Computed values

K2Mn2(P2O7)F2 [Pbcn] by r2SCAN+U -> magnetic moment 0.00 μ_B/atom
Sc2TaFe [Imm2, orthorhombic] by r²SCAN -> magnetic moment 0.00 μ_B/atom
Hf3MnFe8 [R3m, rhombohedral] by r²SCAN -> magnetic moment 1.59 μ_B/atom
SrLaSi2 [Amm2] by r²SCAN -> magnetic moment 0.15 μ_B/atom
Ti3TaNb [C2/m, monoclinic] by r²SCAN -> magnetic moment 0.00 μ_B/atom
CaOs2O6 [P-31m, trigonal] by r²SCAN -> magnetic moment 0.00 μ_B/atom
Mg2TiAu3 [P4/mmm, tetragonal] by r²SCAN -> magnetic moment 0.00 μ_B/atom
Ba4Rh [Cmce] by r2SCAN+rVV10 -> magnetic moment 0.09 μ_B/atom
MgFeAl6Si2O12(BO3)2 [Pmc21, orthorhombic] by r2SCAN+U -> magnetic moment 0.00 μ_B/atom
Cs6RuF12 [R-3, rhombohedral] by r²SCAN -> magnetic moment 0.21 μ_B/atom
LaZnFeTiO6 [Pc, monoclinic] by r2SCAN+U -> magnetic moment 0.00 μ_B/atom
KCuPuTe3 [Cmcm, orthorhombic] by r2SCAN+rVV10 -> magnetic moment 0.00 μ_B/atom
TiPdAl [P63/mmc] by r²SCAN -> magnetic moment 0.00 μ_B/atom
ScFeSi [I4/mmm] by r²SCAN -> magnetic moment 0.69 μ_B/atom
Rb3Hg2MnCl9 [P-3m1, trigonal] by r2SCAN+U+rVV10 -> magnetic moment 0.00 μ_B/atom
Ti4CrBi2 [I4/mcm] by r²SCAN -> magnetic moment 0.03 μ_B/atom
BaSr2MnSe4 [Cmcm, orthorhombic] by r2SCAN+rVV10 -> magnetic moment 0.00 μ_B/atom
Co3Ge [Pm-3m, cubic] by r²SCAN -> magnetic moment 1.20 μ_B/atom
HfZrCo2H6 [Amm2] by r²SCAN -> magnetic moment 0.00 μ_B/atom
ordered Zr0.5Ti0.5Au2 [P4/mmm, tetragonal] by r²SCAN -> magnetic moment 0.06 μ_B/atom
SrIrO3 [C2/c, monoclinic] by r²SCAN -> magnetic moment 0.00 μ_B/atom
Ra2GdTaO6 [Fm-3m] by r²SCAN -> magnetic moment 0.70 μ_B/atom
HfNiB3 [Cmcm, orthorhombic] by r²SCAN -> magnetic moment 0.00 μ_B/atom
MgCo2F6 [R3, rhombohedral] by r2SCAN+U -> magnetic moment 0.00 μ_B/atom